Simulation summary

r2SCAN+rVV10 run on porous organosilicate glass (SiCOH) with two methyl groups to three Si (modelled as Si27C18O45H54), one Kr atom, at one cell's bottleneck, centred 2.49 Å from the nearest atom of the undisturbed glass, closest contact Kr to H 2.95 Å (remark: the glass is a bond-switching model) finished: site-to-site jump distance across the barrier = 2.3 Å, max. net displacement of a matrix atom in the diffusion jump = 0.7 Å, single-hop migration barrier from the shallower site (coarser settings) = 0.00 eV, single-hop migration barrier from the deeper site (coarser settings) = 0.08 eV
r2SCAN+rVV10 run on normal-density amorphous SiO2 generated by bond switching, one N2 molecule, one amorphous cell, at its Si10O10 ring bottleneck, nearest atom 2.62 Å from the center in the gas-free matrix, minimum penetrant–matrix distance N–O 2.61 Å (remark: the glass is a bond-switching model) finished: site-to-site jump distance across the barrier = 6.3 Å, max. net displacement of a matrix atom in the diffusion jump = 0.1 Å, single-hop migration barrier from the shallower site (coarser settings) = 0.37 eV, single-hop migration barrier from the deeper site (coarser settings) = 0.45 eV